Simulation summary

h-BN (P63/mmc), Al on B's site next to C on B's site, at the measured lattice, charge -1, C1 symmetry / DFT-HSE06 (remark: the defect's name may not fit its relaxed structure) / length of the shortest C–N bond at the defect center 1.308 Å
non-crystalline InGaZnO₄ formed by cooling at 3 kelvin per picosecond, In atom (with a share of the trapped electrons; neighbours O at 2.22, 2.22, 2.25, 2.50 and 2.58 Å; nearest metal In at 2.86 Å; 1.9 Å from the defect) at an O vacancy (charge 0; the missing O was bonded to 2 In and 2 Zn; nearest metals In at 1.9 Å, In at 1.9 Å, Zn at 2.2 Å, Zn at 2.3 Å and Ga at 3.4 Å) / HSE06 ΔSCF on r2SCAN geometries (remark: not checked against measurements; a learned potential made the glass) / ΔBE(In 3d) relative to the In mean in the defect-free film 0.27 eV
clean (2×2) adatom-reconstructed Si(111) surface, with rest atoms, after uptake of 10.4 Cl atoms/nm², removal of one surface atom as SiCl2(g), 1.53 nm² slab cell / rev-vdW-DF2//r2SCAN+rVV10 (remark: not checked against measurements; a rebuilt layer, which a real surface needn't reach; an upper bound) / removal energy of the most easily removed site found, with surface species providing any ligands 1.50 eV
adsorbate-free cubic-phase TaN(100) with structural distortion, surface Ta atom (bonded to 5 N, and to Cl and Mo of the adsorbate; 0.4 Å below the adsorbate-free surface's top heavy atom) beside intact adsorbed MoOCl4, areal coverage of 0.65 per square nanometer / PBEsol ΔSCF on r2SCAN+rVV10 geometries (remark: its lab check passed, but had no case like this; the thin slab distorts; the surface is metastable, as it has a lower form; partly dissociated, with a bond stretched by over 18%; the slab is probably too thin, so it may be 0.4 eV off; at best metastable, as a reacted form is lower) / XPS chemical shift of Ta 4f7/2 from the substrate component 0.06 eV
In-Ga-Zn oxide (amorphous, 2:3:1 metal atomic ratio), O atom (bonded to 1 Ga and 2 Zn; 3.08 Å from the defect) at an O vacancy (charge +2; the missing O was bonded to 2 In and 1 Ga; nearest metals In at 1.7 Å, Ga at 2.1 Å, In at 2.5 Å, Ga at 2.8 Å and Zn at 3.0 Å) / DFT-r2SCAN (remark: such values missed their lab check; a learned potential made the glass; includes a lasting rearrangement of the glass) / ¹⁷O quadrupole coupling C_Q (eQV_zz/h) 6.69 MHz / η (EFG) 0.67
a-SiO₂ surface at a coverage of 4.1 OH/nm², band of the Si-O stretch of OH bonded to Si (mixed with the motion of the slab's own bonds; the 2nd highest in wavenumber of 3 such; 2 modes per cell) at the reacting site after the step O-H* + HfCl4 → O-HfCl3* + HCl, 1.5 nm² per periodic cell / r2SCAN+rVV10 (remark: not checked against measurements; one small patch, and a learned potential made the glass; the product may have lower forms) / per-cell infrared absorption intensity for light polarized normal to the surface 43 km/mol
corundum (Al₂O₃), hafnium atom occupying an aluminum lattice site (Hf_Al), defects of charge -1 at 1×10²⁰ cm⁻³, no scattering by free electrons or holes, mean over crystal directions / r2SCAN + T-matrix and Boltzmann transport (remark: this method missed its lab check on dopants that give free carriers; the defect's scattering is probably a little low; may not be converged in the phonon mesh) / reduction in lattice thermal conductivity at room temperature 41 % / additional thermal resistivity at room temperature 17 m K/kW
H-covered GaN(0001̄) surface, reaction GeH4(g) + H* → GeH3* + H2(g) (exchange with a surface group; the molecule's Ge atom gives one of its own H atoms to the leaving group, and takes the surface's) at a surface N atom, 75% H coverage of the top-layer atoms, lateral cell area 1.05 nm² / HSE06-D3(BJ)//r2SCAN+rVV10 (remark: not checked against measurements) / ΔE_ads before reaction (negative if bound) -0.44 eV / net reaction energy including product desorption, from separated reactants to separated products 0.01 eV / product-complex energy relative to the separated reactants (products adsorbed, not yet desorbed) -0.03 eV / energy of desorption of the gaseous product 0.03 eV
amorphous In2O3, O atom (neighbours In at 2.06 Å (which has 5 O), In at 2.12 Å (6 O), In at 2.15 Å (6 O); 3.86 Å from the defect) at an O vacancy (charge +2; the missing O was bonded to 4 In; nearest metals In at 2.1 Å, In at 2.1 Å, In at 2.6 Å, In at 3.0 Å and In at 3.5 Å) / r2SCAN with half a core hole (remark: such values missed their lab check; a learned potential made the glass) / O K-edge NEXAFS onset shift referenced to the same atom without the defect -0.17 eV / O K-edge XANES centroid shift (same atom, with defect minus without) 0.31 eV
gaseous Te(SiMe3)2, name: bis(trimethylsilyl)tellurium / G0W0@ωB97X-D3(BJ)//ωB97X-D3(BJ) (remark: not checked against measurements) / ionisation energy of occupied level 14, counted from the highest, degenerate levels grouped 23.0 eV
HfO₂ (polar orthorhombic Pca2₁) doped with La on 6.25% of the cation sublattice and charge-balanced by vacancies on 1.56% of O sites, biaxially strained (-1%) (111) film, single Hf₃₀La₂O₆₃ SQS, coherent polarization reversal through the tetragonal structure / DFT-r2SCAN (remark: not checked against measurements; the tetragonal structure is distorted) / energy barrier to polarisation reversal, ΔE_b 75.6 meV per formula unit / reaction energy of polarization switching, E_final − E_initial, without dopant rearrangement 50.6 meV per formula unit / P_s = ΔP/2 along the c axis 47.5 μC cm⁻²
In-Ga-Zn oxide (amorphous, 10:1:1 metal atomic ratio), O atom (bonded to 3 In; 3.90 Å from the defect) at interstitial H (charge -1; as a hydroxyl; nearest metals In at 2.5 Å, In at 2.6 Å, In at 2.7 Å, In at 2.7 Å and In at 3.0 Å) / HSE06 on r2SCAN geometries (remark: such values missed their lab check; a learned potential made the glass; it may ionize in a larger cell; metals trap two of the electrons, and in HSE06 such forms are almost never as stable as charge +1; includes a lasting rearrangement of the glass) / ¹⁷O quadrupole coupling C_Q (eQV_zz/h) 5.50 MHz
intermediate of the gas-phase protolysis Ru(C2H5)Cp(CO)2 + CH3CH(CH3)OH → Ru(CH3CH(CH3)O)Cp(CO)2 + C2H6, singlet, in which the incoming O or N is bound to a CO's carbon, off the path / ωB97M-V//ωB97X-D3(BJ) (remark: not checked against measurements) / relative enthalpy ΔH at 298 K (isolated reactants taken as zero) 40.3 kJ/mol
indium gallium oxide (amorphous, 1 In per 5 Ga), O atom (bonded to 1 In and 2 Ga; 3.45 Å from the defect) at an O vacancy (charge 0; the missing O was bonded to 1 In and 2 Ga; nearest metals Ga at 1.6 Å, Ga at 2.1 Å, In at 2.2 Å, Ga at 3.0 Å and Ga at 3.3 Å) / LAK on r2SCAN geometries (remark: such values missed their lab check; a learned potential made the glass) / ¹⁷O quadrupole coupling C_Q (eQV_zz/h) 5.17 MHz
Ru₂Al₃ (I4/mmm), indium atom occupying a ruthenium lattice site (In_Ru), element-rich limits at μ_i = μ_i(pure element) or where a vacancy formation energy reaches zero, other compounds neglected / DFT-r2SCAN (remark: not checked against measurements) / dissolution energy of In from bulk In (Ru-rich) 2.49 eV / dissolution energy of In from bulk In (Al-rich) 0.58 eV
Cl migration in bulk Rh / r2SCAN+rVV10 (remark: the same calculation in r2SCAN missed its lab check) / Q = E_f + E_m (E_f = 0 if no defect must form) 2.97 eV
W (Pm3̄n), substitutional gallium impurity (Ga_W), energetically preferred site among the inequivalent ones / RPBE on r2SCAN geometries (remark: not checked against measurements) / solution energy of Ga relative to bulk Ga 0.68 eV
unbroken Al-Sn bond near the interface between amorphous Al₂O₃ and SnO(001), 0.7 Å into the SnO from interface 1, total charge 0, reaction: Al-Sn + HCl → Al-Cl + H-Sn / r2SCAN+rVV10 + transition-state theory with a kT/h prefactor (remark: one path at one site in one model; not checked against measurements) / order of magnitude, log10(k/s⁻¹), of the forward rate with zero-point vibrational energy correction at 125 °C 0.1 / order of magnitude, log10(k/s⁻¹), of the forward rate with zero-point vibrational energy correction at 400 °C 5.6 / log10 of the reverse-reaction rate per second with zero-point vibrational energy correction, 125 °C 5.1 / log10 of the reverse-reaction rate per second with zero-point vibrational energy correction, 400 °C 8.5
H loss from CH₃CH₂C* to give CH₃CHC* and H* on the Si-terminated (210) facet of HfSi (axis convention b < c < a) / optB88-vdW//rev-vdW-DF2 (remark: the same calculation in rev-vdW-DF2 missed its lab check) / activation energy (E_a) relative to the adsorbed reactant state 0.58 eV
ZrCl₄(g) + 4 SiH₂Cl₂(g) → ZrSi₂(s) + 2 SiCl₂(g) + 8 HCl(g) / r2SCAN+rVV10//rev-vdW-DF2 (remark: this method missed its lab check, putting depositions too far uphill) / electronic energy of reaction 10.22 eV / Gibbs reaction energy at 200 °C, all gases at 1 bar each 6.95 eV / Gibbs reaction energy at 300 °C, all gases at 1 bar each 6.31 eV / Gibbs reaction energy at 400 °C, all gases at 1 bar each 5.68 eV
the reaction SiHCH2CHCH2* → CH2CHCH2* + SiH* on Ni/Si-terminated NiSi(010) (axes b < a < c) / RPBE//rev-vdW-DF2 / activation energy (E_a) relative to the adsorbed reactant state 0.93 eV
restructured bare β-Si₃N₄(0001) surface, one impact of a neutral 25 eV C atom, 0 K slab, normal-incidence trajectory whose line lies 1.78 Å from N 0.8 Å under the top and 0.46 Å from Si 1.9 Å under the top, taken at the projectile's force maximum / r2SCAN molecular dynamics (remark: one trajectory, not a mean) / net force on the projectile 79.6 eV/Å / internuclear distance between the projectile and the closest Si atom 1.18 Å / depth of the impinging particle referenced to the topmost atom of the host (positive downwards) 0.86 Å / instantaneous projectile kinetic energy 3.00 eV
Co (Fm3̄m), Sᵢ diffusion, FM / PBEsol + harmonic transition-state theory on rescaled RPBE geometries and vibrations (remark: not checked against measurements; most of the impurity would be trapped at vacancies, so a measured diffusivity would be lower) / log10 of the diffusion coefficient in m²/s at 100 °C -24.6 / log10 of the diffusion coefficient in m²/s at 400 °C -16.1 / log10 of the diffusion coefficient in m²/s at 800 °C -12.1 / apparent activation energy of the diffusion coefficient at 400 °C 1.41 eV / base-10 logarithm of the Arrhenius prefactor for diffusion in m²/s at 400 °C -5.5
wurtzite AlN (P63mc), S on N's site, charge 0, spin 1/2, about Cs symmetry, nucleus: N with 4 Al at 1.86 to 1.90 Å, 1.88 Å from the atom with the most spin, mean of 2 alike / r2SCAN on HSE06 geometries / C_Q(¹⁴N) -0.47 MHz / spin-up minus spin-down electron count in the atom's Voronoi cell 0.058 electrons
Ta(110) (clean surface), N atom (in NH2; bonded to 2 H, and to 3 Ta of the surface) of the adsorbed product of the step NH3 → NH2* + H* (NH3 dissociates at a bond to H), areal coverage of 0.81 per square nanometer / r2SCAN+rVV10 (remark: the product may have lower forms) / min. N-H bond distance 1.02 Å / longest N-H bond distance 1.04 Å / shortest N–Ta bond length to the surface 2.20 Å / maximum bond length r_max(N–Ta_surf) 2.45 Å / perpendicular height above the outermost heavy atom of the adsorbate-free substrate 1.5 Å
TiB₂ (P6/mmm), AlB₂-type, uniaxial tension along [0001], other stress components relaxed / DFT-r2SCAN / transverse strain along [21̄1̄0] at 1% tensile strain -0.1 % / transverse strain along [21̄1̄0] at 2.5% tensile strain -0.3 % / transverse strain along [21̄1̄0] at 5% tensile strain -0.6 % / transverse strain along [21̄1̄0] at 7.5% tensile strain -0.8 % / transverse strain along [21̄1̄0] at 10% tensile strain -1.0 % / transverse strain along [21̄1̄0] at 12.5% tensile strain -1.2 %
bare Mo(110), band of the rock of NH2 bonded to two Mo (one mode per cell) at the reacting site before the step NH2* → NH* + H* (earlier: NH2 is adsorbed alone), 1.1 nm² cell / DFT-PBEsol (remark: not checked against measurements) / per-cell infrared absorption intensity for light polarized normal to the surface 0.0 km/mol
an O vacancy with added H and OH near the interface of SiO2 on the polar faces of 4H-SiC, 0.9 Å into the amorphous SiO2 from interface 1, the Si face, (0001), of 4H-SiC against SiO2 / DFT-HSE06 (remark: one site in one model; shallow levels aren't counted; a lower structure may be missing) / lowest-formation-energy charge state with the Fermi level at the valence band edge of 4H-SiC 2 e / equilibrium charge state at E_F = E_C in 4H-SiC 0.00 e
one He atom on free-standing graphene with a divacancy rebuilt as three pentagons and three heptagons / transition-state theory on HSE06-D3(BJ) on r2SCAN+rVV10 geometries (remark: not checked against measurements; rough, by a factor of ten or more; no tunnelling) / log10 k (through-sheet barrier-crossing rate k in s⁻¹ per opening, from gas at 1 bar, 25 °C) -75.2 / log10 k (through-sheet barrier-crossing rate k in s⁻¹ per opening, from gas at 1 bar, 400 °C) -29.7
protonolysis reaction TiI₄(g) + CH₃CH₂OH(g) → Ti(CH₃CH₂O)I₃(g) + HI(g) / ωB97M-V//ωB97X-D3(BJ) (remark: this method missed its lab check on transition metals' reaction enthalpies) / H(products) − H(reactants) at 298 K -42.5 kJ/mol / Δ_rG(100 °C, 1 bar) -45.7 kJ/mol / Δ_rG(200 °C, 1 bar) -46.2 kJ/mol / Δ_rG(300 °C, 1 bar) -46.8 kJ/mol / Δ_rG(400 °C, 1 bar) -47.4 kJ/mol
ScAl7N8 (Cm), interstitial Pd, an ordered alloy / DFT-r2SCAN / Q_Bader(Pd), q = -2 -1.47 e
amorphous Ga2O3, O atom (bonded to 3 Ga; 2.88 Å from the defect) at an O vacancy (charge +2; the missing O was bonded to 3 Ga; nearest metals Ga at 1.9 Å, Ga at 1.9 Å, Ga at 2.0 Å, Ga at 3.1 Å and Ga at 3.2 Å) / LAK on r2SCAN geometries (remark: such values missed their lab check; a learned potential made the glass) / ¹⁷O quadrupole coupling C_Q (eQV_zz/h) 5.25 MHz